We ran DFT (PBEsol) on neutral Ge on the Ni site (GeNi) (site 2 of 4) in titanium nickel germanide (Ti₅Ni₅Ge₆) (Pm, #6) (supercell size: 32 atoms, reference: pure elements) and found that its energy of formation is 0.30 eV. We ran DFT (r2SCAN) on a neutral Sr-site vacancy (VSr) in strontium silver zirconium sulfide (Sr₂Ag₂ZrS₅) (C2/m, #12) (supercell size: 30 atoms, reference: pure elements) and found that its energy of formation is 6.21 eV. When neutral Y on the Pd site (YPd) (next to 3 Tl and 6 Y) in Y-Pd-Tl compound YPdTl (P31m, #157) (supercell size: 27 atoms, reference: pure elements) is calculated with TM (remark: doubtful: it includes the strain energy of another functional's geometry), the energy of formation is 2.77 eV. When a neutral Hf-on-Zr antisite in HfZrGe2As2 (P4mm) (24-atom cell, from the pure elements) is calculated with DFT (PBEsol), the energy of formation is 0.29 eV. We ran hybrid DFT (HSE06) on neutral Co on the Ti site (CoTi) (next to 10 Al and 2 Co) in Ti-Co-Al compound Ti₃CoAl₈ (P2/m, #10) (supercell size: 24 atoms, reference: pure elements) (remark: doubtful: it includes the strain energy of another functional's geometry) and found that its energy of formation is 1.74 eV. We ran DFT (r2SCAN) on a neutral Se-site vacancy (VSe) (site 3 of 4) in ZrPtSe₂Te₂ (P3m1, #156) (supercell size: 36 atoms, reference: pure elements) (remark: doubtful: it includes the strain energy of another functional's geometry) and found that its energy of formation is 3.36 eV. When a neutral C vacancy in Ca2IrAgC (P4/mmm) (30-atom cell, from the pure elements) is calculated with DFT (r2SCAN), the energy of formation is 1.20 eV. We ran DFT (PBEsol) on a neutral O vacancy (site 10 of 14) in α-Y2Si2O7 (P-1) (44-atom cell, from the pure elements) and found that its energy of formation is 5.82 eV. When a neutral C-site vacancy (VC) (next to 6 Ti) in tantalum titanium carbide (TaTi₃C₄) (Pm-3m, #221) (supercell size: 32 atoms, reference: pure elements) is calculated with PET-MAD-S 1.6 (machine-learned potential), the energy of formation is 0.70 eV. We ran DFT (r2SCAN) on a neutral Fe vacancy in YFePdSi2 (I-4m2) (25-atom cell, from the pure elements) and found that its energy of formation is 0.57 eV. When a neutral Cu interstitial in CaAgF3 (R3c) (30-atom cell, from the pure elements) is calculated with r2SCAN+rVV10 (remark: doubtful: it includes the strain energy of another functional's geometry), the energy of formation is 2.35 eV. When a neutral Pt-site vacancy (VPt) (5-fold site) in Ca-Pt-In-Al compound Ca₂Pt₃InAl₄ (P-4m2, #115) (supercell size: 30 atoms, reference: pure elements) is calculated with PET-MAD-S 1.6 (machine-learned potential), the energy of formation is 3.28 eV. When neutral vanadium on the Pd site in V-Pd compound V₂Pd (Fd-3m, #227) (24-atom host supercell, V-rich regime) is calculated with hybrid DFT (HSE06) (remark: doubtful: it includes the strain energy of another functional's geometry), the energy of formation is 0.51 eV. We ran r2SCAN+rVV10 on a neutral Pd-site vacancy (v_Pd) in V-Pt-Pd compound VPt₂Pd (P4/mmm, #123) (supercell size: 32 atoms, reference: pure elements) and found that its energy of formation is 1.78 eV. We ran DFT (PBEsol) on a neutral Sb-on-As antisite (site 2 of 4) in Ga8PAs4Sb3 (Cm) (32-atom cell, from the pure elements) and found that its energy of formation is 0.44 eV. When a neutral Zn-site vacancy (VZn) (site 5 of 5) in CdZn₅SSe₅ (P3m1, #156) (supercell size: 36 atoms, reference: pure elements) is calculated with DFT (PBEsol), the energy of formation is 3.44 eV.